First-principles data

Compound & Case & Method & Remark & 0/-1 trap level above the valence band edge of amorphous In3GaZn2O8 [eV] \\
\hline
gallium on the hafnium site near the interface of a-HfO2 on a-In3GaZn2O8 & 8-coordinated site (all O) in amorphous HfO2, 0.7 Å away from interface 2 & r2SCAN & one site in one model; the glass itself may hold the carrier; the same calculation in HSE06 missed its lab check & 0.34 \\